{"compound": "In7HgP4As4", "space_group": "P1", "system": "close pair", "method": "MACE-MPA-0+D3(BJ) (machine-learned potential)", "remark": "doubtful: the cell, or its vacuum, may be too small for this result", "E(pair) − E(isolated defects) [eV]": 0.312}
{"compound": "rhombohedral cadmium lead tantalum oxide (Cd3PbTa4O14)", "space_group": "R-3m, No. 166", "method": "HSE06 hybrid DFT", "formation energy per atom [eV atom⁻¹]": -2.4}
{"compound": "CuAu-ordered CuInS2", "space_group": "P-4m2", "system": "Nb substituting for In, 1 in 8", "method": "HSE06 hybrid DFT", "calculated max. energy gap near E_F [eV]": 1.070, "calculated energy gap between occupied and unoccupied states [eV]": 0.519, "experiment": "undoped CuInS2 (chalcopyrite, I-42d): band gap = 1.53 eV (300 K)"}
{"compound": "rhombohedral hafnium tantalum carbide (Hf3Ta4C7)", "space_group": "R-3m, No. 166", "method": "MACE-MPA-0 (machine-learned potential)", "G_H [GPa]": 219.5, "aggregate Young's modulus Y (VRH) [GPa]": 540.8, "C11 [GPa]": 616.6, "C12 [GPa]": 184.0, "C13 [GPa]": 204.0, "C33 [GPa]": 606.9}